gaseous GaCl(NMe3), name: chloro(trimethylamine)gallium by B2GP-PLYP-D3(BJ)//ωB97X-D3(BJ) (remark: not checked against measurements; more diffuse functions might bind the anion more; the ion is at best metastable; a dipole-bound anion wouldn't show in this basis) => AEA -0.13 eV
gaseous CoH(CO)3, name: tricarbonylhydridocobalt by ωB97M-V//ωB97X-D3(BJ) (remark: not checked against measurements; the double hybrid and the other functionals disagree) => AEA 1.56 eV, VDE of the anion 2.25 eV
gaseous Mo(OH)4, name: tetrahydroxomolybdenum by ωB97M-V//ωB97X-D3(BJ) (remark: not checked against measurements; a ground state's spin is unsure) => AEA 0.86 eV, VDE of the anion 2.27 eV
gaseous Zn(NMe2)2, name: bis(dimethylamido)zinc by PBE0-D3(BJ)//ωB97X-D3(BJ) (remark: not checked against measurements; the ion is at best metastable) => AEA 0.05 eV, VDE of the anion 1.08 eV